PBEsol run on triclinic AlIn₄P₄Sb (P1, #1) finished: harmonic average of the effective mass of holes over crystal directions = 0.130 m0, Voigt–Reuss–Hill shear modulus = 31.62 GPa, Hill-averaged Young's modulus = 81.47 GPa, highest phonon frequency at q = 0 for the cell used in the calculation = 407.2 cm-1, mixing energy relative to In₅P₄Sb and Al₅P₄Sb in the I-4 structure = 1.883 meV per atom, ν_VRH = 0.288
PBEsol run on tetragonal Pb₃Ga₂O₆ (I4/mmm, #139) (remark: doubtful) finished: harmonic average of the effective mass of holes over crystal directions = 0.963 m0
WC run on CsBiS2 (R-3m) finished: harmonic average of the effective mass of holes over crystal directions = 0.804 m0
r²SCAN-L run on hexagonal Sr₂CuAgP₂ (P-6m2, #187) (remark: doubtful: the gap is so narrow that the bands may be inverted) finished: harmonic average of the effective mass of holes over crystal directions = 0.137 m0
r2SCAN run on Ca6TiO8 (Fm-3m) finished: harmonic average of the effective mass of holes over crystal directions = 1.283 m0
r2SCAN run on trigonal KPdO₆Br (P312, #149) (remark: doubtful) finished: harmonic average of the effective mass of holes over crystal directions = 5.482 m0
GLLB-SC run on cubic Mg₄TeSe₃ (P-43m, #215) finished: harmonic average of the effective mass of holes over crystal directions = 0.586 m0
rMGGAC run on tetragonal AgIn₂PS₂ (I-4m2, #119) finished: harmonic average of the effective mass of holes over crystal directions = 0.424 m0
r2SCAN run on cubic Cu₆AsN (Fm-3m, #225) finished: harmonic average of the effective mass of holes over crystal directions = 0.357 m0, highest phonon frequency at q = 0 for the cell used in the calculation = 627.0 cm-1
HSE06 run on monoclinic BaGa₂O₄ (C2, #5) finished: harmonic average of the effective mass of holes over crystal directions = 1.416 m0, Voigt–Reuss–Hill shear modulus = 35.57 GPa, Hill-averaged Young's modulus = 91.92 GPa, highest phonon frequency at q = 0 for the cell used in the calculation = 798.5 cm-1, ν_VRH = 0.292, polycrystalline longitudinal sound velocity = 4.880 km s⁻¹
LDA run on monoclinic InGa₂AlSb₄ (Cm, #8) (remark: doubtful: the gap is so narrow that the bands may be inverted) finished: harmonic average of the effective mass of holes over crystal directions = 0.054 m0
LDA run on rhombohedral NaLi₂AsBr₆ (R-3, #148) finished: harmonic average of the effective mass of holes over crystal directions = 2.726 m0
EV93 run on Sb2SiO5 (Cmc21) finished: harmonic average of the effective mass of holes over crystal directions = 1.975 m0
r2SCAN run on Cu2ZnHfS4 (I-42m) (remark: doubtful) finished: harmonic average of the effective mass of holes over crystal directions = 1.795 m0
vdW-DF3-opt1 run on triclinic Pt₂Se₂ClF₃ (P1, #1) (remark: doubtful) finished: harmonic average of the effective mass of holes over crystal directions = 1.951 m0
rVV10 run on tetragonal KrH₂ (P4₂/mnm, #136) finished: harmonic average of the effective mass of holes over crystal directions = 3.043 m0
HLE17 run on trigonal MgGeSe₂ (P-3m1, #164) finished: harmonic average of the effective mass of holes over crystal directions = 0.998 m0
PBEsol run on triclinic GaPO₂Se₂ (P1, #1) finished: harmonic average of the effective mass of holes over crystal directions = 0.907 m0, Voigt–Reuss–Hill shear modulus = 16.55 GPa, Hill-averaged Young's modulus = 40.16 GPa, ν_VRH = 0.214, polycrystalline longitudinal sound velocity = 3.431 km s⁻¹
r²SCAN+D3(BJ) run on monoclinic In₂PSb (Cm, #8) (remark: doubtful: the gap is so narrow that the bands may be inverted) finished: harmonic average of the effective mass of holes over crystal directions = 0.062 m0
r²SCAN+D3(BJ) run on tetragonal Sr₂SiGeN₄ (I-4, #82) finished: harmonic average of the effective mass of holes over crystal directions = 1.314 m0, highest phonon frequency at q = 0 for the cell used in the calculation = 869.6 cm-1
PBEsol run on Lu2ScF9 (R-3) finished: harmonic average of the effective mass of holes over crystal directions = 2.439 m0, Voigt–Reuss–Hill shear modulus = 44.65 GPa, Hill-averaged Young's modulus = 115.9 GPa, highest phonon frequency at q = 0 for the cell used in the calculation = 558.3 cm-1, mixing energy relative to LuF₃ and ScF₃ in the P-3m1 structure = 3.833 meV per atom, ν_VRH = 0.298
r2SCAN run on Be2Zn2TeSe3 (Pm) finished: harmonic average of the effective mass of holes over crystal directions = 0.357 m0, highest phonon frequency at q = 0 for the cell used in the calculation = 494.2 cm-1, mixing energy relative to BeZnTe₂ and BeZnSe₂ in the Pmc21 structure = 34.87 meV per atom
r2SCAN run on monoclinic Li₄Ag₄SeS₃ (Cm, #8) finished: harmonic average of the effective mass of holes over crystal directions = 0.399 m0, highest phonon frequency at q = 0 for the cell used in the calculation = 413.1 cm-1, mixing energy relative to LiAgS and LiAgSe in the Pmn21 structure = 1.822 meV per atom
HSE06 run on cubic Sr₆Pb₂SO (Fm-3m, #225) (remark: doubtful: the gap is so narrow that the bands may be inverted) finished: harmonic average of the effective mass of holes over crystal directions = 0.052 m0
PBEsol+D3(BJ) run on tetragonal Li₂CdSnS₄ (I-42m, #121) finished: harmonic average of the effective mass of holes over crystal directions = 0.533 m0
r²SCAN+D3(BJ)-ATM run on rhombohedral Sr₂ScTaO₆ (R-3, #148) finished: harmonic average of the effective mass of holes over crystal directions = 3.273 m0
PBEsol run on monoclinic Na₂AcLuS₄ (P2/m, #10) finished: harmonic average of the effective mass of holes over crystal directions = 0.621 m0, Voigt–Reuss–Hill shear modulus = 26.56 GPa, Hill-averaged Young's modulus = 66.19 GPa, ν_VRH = 0.246, polycrystalline longitudinal sound velocity = 3.974 km s⁻¹
rev-vdW-DF2 run on monoclinic BaHfS₃ (C2/m, #12) finished: harmonic average of the effective mass of holes over crystal directions = 0.450 m0
PBEsol run on NaLuAs2O6 (R3) finished: harmonic average of the effective mass of holes over crystal directions = 1.538 m0
LDA run on tetragonal AgSc₂AsSe₂ (I-4m2, #119) finished: harmonic average of the effective mass of holes over crystal directions = 0.816 m0, Voigt–Reuss–Hill shear modulus = 6.26 GPa, Hill-averaged Young's modulus = 18.17 GPa, elastic constant C11 = 80.13 GPa, elastic constant C12 = 58.77 GPa
mBEEF run on Hg4BeS4Se (R3m) finished: harmonic average of the effective mass of holes over crystal directions = 0.142 m0
r2SCAN run on cubic K₂GeH₆ (Fm-3m, #225) finished: harmonic average of the effective mass of holes over crystal directions = 0.937 m0